DFT results

We ran r2SCAN on GeHfV in I4/mmm and found that its Bader partial charge averaged over Hf sites is 1.36 e, its Bader partial charge averaged over V sites is 0.49 e and its Bader partial charge averaged over Ge sites is -1.85 e.
When CsLaO12P4 in P2_1 is calculated with r2SCAN, the Bader partial charge averaged over Cs sites is 0.93 e, the Bader partial charge averaged over La sites is 2.39 e, the Bader partial charge averaged over P sites is 3.87 e and the Bader partial charge averaged over O sites is -1.57 e.
We ran r2SCAN on Zr5FeBi2 in Pbam and found that its Bader partial charge averaged over Zr sites is 1.09 e, its Bader partial charge averaged over Fe sites is -2.15 e and its Bader partial charge averaged over Bi sites is -1.66 e.
We ran r2SCAN on Al16Pd3Y4 in P4/mmm and found that its Bader partial charge averaged over Y sites is 1.39 e, its Bader partial charge averaged over Pd sites is -3.38 e and its Bader partial charge averaged over Al sites is 0.29 e.